Calculated properties

a single Ni adatom on Si(100)-(2×1), with one OH and one H on each dimer, and every OH on the same side of the row was studied in r2SCAN+rVV10 (remark: this method missed its lab check on metal adatoms), where its adsorption energy from the free atom, in one structure with a surface group's bond to H opened equals -2.308 eV.